First-principles data

HSE06 on r²SCAN geometries run on a-InGaZnO (In:Ga:Zn = 1:4:1), O atom (bonded to 3 Ga; 3.21 Å from the defect) at interstitial H (charge +1; as a hydroxyl; nearest metals Zn at 2.4 Å, Ga at 2.6 Å, In at 2.7 Å, Ga at 2.9 Å and Ga at 3.3 Å) (remark: such values missed their lab check; a learned potential made the glass) finished: ¹⁷O quadrupole coupling C_Q (eQV_zz/h) = 5.74 MHz
r2SCAN run on In-Zn-O in the amorphous phase (In:Zn at. ratio 1:3), O atom (bonded to 2 In and 2 Zn; to 1 In and 3 Zn without the defect; 3.61 Å from the defect) at interstitial H (charge +1; as a hydroxyl; nearest metals Zn at 2.4 Å, Zn at 2.4 Å, Zn at 2.5 Å, Zn at 2.5 Å and In at 3.0 Å) (remark: such values missed their lab check; a learned potential made the glass; includes a lasting rearrangement of the glass) finished: ¹⁷O quadrupole coupling C_Q (eQV_zz/h) = 4.75 MHz, EFG tensor asymmetry = 0.20
r2SCAN run on Ga-Zn-O in the amorphous phase (Ga:Zn at. ratio 2:1), O atom (bonded to 2 Ga and 1 Zn; 2.83 Å from the defect) at interstitial H (charge -1; as H on metal; nearest metals Ga at 1.6 Å, Ga at 2.7 Å, Zn at 2.8 Å, Zn at 3.0 Å and Ga at 3.0 Å) (remark: such values missed their lab check; a learned potential made the glass; usually not the lowest form at this charge; includes a lasting rearrangement of the glass) finished: ¹⁷O quadrupole coupling C_Q (eQV_zz/h) = 3.60 MHz, EFG tensor asymmetry = 0.55
LAK on r²SCAN geometries run on In-Ga-O in the amorphous phase (In:Ga at. ratio 3:1), O atom (bonded to 2 In and 1 Ga; to 2 In and 2 Ga without the defect; 3.59 Å from the defect) at interstitial H (charge -1; as a hydroxyl; nearest metals Ga at 2.4 Å, In at 2.6 Å, In at 2.7 Å, In at 2.8 Å and In at 2.9 Å) (remark: such values missed their lab check; a learned potential made the glass; metals trap two of the electrons, and in HSE06 such forms are almost never as stable as charge +1; includes a lasting rearrangement of the glass) finished: ¹⁷O quadrupole coupling C_Q (eQV_zz/h) = 3.61 MHz
r2SCAN run on In-Zn-O in the amorphous phase (In:Zn at. ratio 5:1), O atom (bonded to 2 In and 2 Zn at 1.91 to 2.22 Å), melt-quench model no. 6, without defects (remark: such values missed their lab check; a learned potential made the glass) finished: ¹⁷O quadrupole coupling C_Q (eQV_zz/h) = -2.28 MHz, EFG tensor asymmetry = 0.84
r2SCAN run on a-InGaZnO (In:Ga:Zn = 10:1:1), O atom (bonded to 3 In and 1 Ga at 1.86 to 2.61 Å), melt-quench model no. 5, without defects (remark: such values missed their lab check; a learned potential made the glass) finished: ¹⁷O quadrupole coupling C_Q (eQV_zz/h) = 2.57 MHz, EFG tensor asymmetry = 0.59
HSE06 on r²SCAN geometries run on amorphous Ga2O3, O atom (bonded to 3 Ga; 3.88 Å from the defect) at interstitial H (charge +1; as a hydroxyl; nearest metals Ga at 2.3 Å, Ga at 2.4 Å, Ga at 2.7 Å, Ga at 2.7 Å and Ga at 3.0 Å) (remark: such values missed their lab check; a learned potential made the glass) finished: ¹⁷O quadrupole coupling C_Q (eQV_zz/h) = 5.88 MHz
HSE06 on r²SCAN geometries run on In-Ga-O in the amorphous phase (In:Ga at. ratio 1:2), O atom (bonded to 1 In and 2 Ga; 3.09 Å from the defect) at interstitial H (charge -1; as H on metal; nearest metals Ga at 1.5 Å, Ga at 2.8 Å, Ga at 3.0 Å, Ga at 3.3 Å and In at 3.4 Å) (remark: such values missed their lab check; a learned potential made the glass; usually not the lowest form at this charge) finished: ¹⁷O quadrupole coupling C_Q (eQV_zz/h) = 4.96 MHz
HSE06 on r²SCAN geometries run on amorphous Ga-Zn oxide (Ga:Zn = 1:2), O atom (bonded to 1 Ga and 2 Zn; 3.93 Å from the defect) at interstitial H (charge +1; as a hydroxyl; nearest metals Ga at 2.4 Å, Zn at 2.5 Å, Zn at 2.5 Å, Zn at 2.7 Å and Zn at 2.7 Å) (remark: such values missed their lab check; a learned potential made the glass; includes a lasting rearrangement of the glass) finished: ¹⁷O quadrupole coupling C_Q (eQV_zz/h) = 5.48 MHz
HSE06 on r²SCAN geometries run on Ga-Zn-O in the amorphous phase (Ga:Zn at. ratio 5:1), O atom (bonded to 3 Ga; 2.89 Å from the defect) at an O vacancy holding one H (charge -1; as H on metal; the missing O was bonded to 2 Ga and 1 Zn; nearest metals Ga at 1.6 Å, Ga at 1.6 Å, Zn at 2.3 Å, Ga at 2.9 Å and Ga at 3.1 Å) (remark: such values missed their lab check; a learned potential made the glass; metals trap two of the electrons) finished: ¹⁷O quadrupole coupling C_Q (eQV_zz/h) = 6.45 MHz
r2SCAN run on In-Ga-O in the amorphous phase (In:Ga at. ratio 2:1), O atom (bonded to 1 In and 2 Ga; 2.93 Å from the defect) at interstitial H (charge -1; as a hydroxyl; nearest metals In at 2.4 Å, In at 2.5 Å, In at 2.5 Å, In at 2.6 Å and Ga at 3.0 Å) (remark: such values missed their lab check; a learned potential made the glass; metals trap two of the electrons, and in HSE06 such forms are almost never as stable as charge +1; includes a lasting rearrangement of the glass; the sign means little, as η is near 1) finished: ¹⁷O quadrupole coupling C_Q (eQV_zz/h) = 3.75 MHz, EFG tensor asymmetry = 1
r2SCAN run on a-InGaZnO (In:Ga:Zn = 3:1:1), O atom (bonded to 3 In and 1 Ga; to 3 In and 1 Zn without the defect; 3.85 Å from the defect) at an O vacancy with one H 3.9 Å away (charge +1; as H on metal; the missing O was bonded to 1 In and 3 Zn; the metals nearest to the vacant site are Zn at 2.0 Å, Zn at 2.1 Å, Zn at 2.4 Å, In at 2.5 Å and In at 3.0 Å) (remark: such values missed their lab check; a learned potential made the glass) finished: ¹⁷O quadrupole coupling C_Q (eQV_zz/h) = -1.38 MHz, EFG tensor asymmetry = 0.89
HSE06 on r²SCAN geometries run on Ga-Zn-O in the amorphous phase (Ga:Zn at. ratio 1:1), O atom (bonded to 4 Zn at 1.94 to 1.99 Å), melt-quench model no. 7, without defects (remark: such values missed their lab check; a learned potential made the glass) finished: ¹⁷O quadrupole coupling C_Q (eQV_zz/h) = 0.63 MHz
r2SCAN run on In-Zn-O in the amorphous phase (In:Zn at. ratio 1:2), O atom (bonded to 1 In and 3 Zn; 2.88 Å from the defect) at an O vacancy holding one H (charge +1; as H on metal; the missing O was bonded to 1 In and 3 Zn; nearest metals Zn at 1.9 Å, Zn at 1.9 Å, In at 2.4 Å, Zn at 2.8 Å and In at 3.0 Å) (remark: such values missed their lab check; a learned potential made the glass; includes a lasting rearrangement of the glass) finished: ¹⁷O quadrupole coupling C_Q (eQV_zz/h) = -0.75 MHz, EFG tensor asymmetry = 0.81
HSE06 on r²SCAN geometries run on In-Ga-O in the amorphous phase (In:Ga at. ratio 1:1), O atom (bonded to 3 Ga; 2.48 Å from the defect) at an O vacancy holding two H (charge +2; as one H on metal and a hydroxyl; the missing O was bonded to 2 In and 2 Ga; nearest metals Ga at 2.0 Å, In at 2.3 Å, Ga at 2.3 Å, In at 3.0 Å and In at 3.3 Å) (remark: such values missed their lab check; a learned potential made the glass) finished: ¹⁷O quadrupole coupling C_Q (eQV_zz/h) = 6.13 MHz
LAK on r²SCAN geometries run on amorphous In-Ga-Zn oxide (In:Ga:Zn = 2:1:1), O atom (bonded to 1 In, 1 Ga and 1 Zn; 3.95 Å from the defect) at interstitial H (charge +1; as a hydroxyl; nearest metals Ga at 2.3 Å, In at 2.6 Å, In at 2.8 Å, Ga at 3.1 Å and In at 3.2 Å) (remark: such values missed their lab check; a learned potential made the glass; includes a lasting rearrangement of the glass) finished: ¹⁷O quadrupole coupling C_Q (eQV_zz/h) = 5.57 MHz